| compound | symmetry | method | largest atomic magnetic moment [μB] | magnetisation μ_0M [T] | unsigned degree of spin polarisation at E_F [%] | FM stabilisation energy against the most favourable competing order [meV per magnetic atom] |
|---|---|---|---|---|---|---|
| Ni5Pt4 | I4/mmm | r2SCAN | 1.01 | 0.59 | 75 | 14 |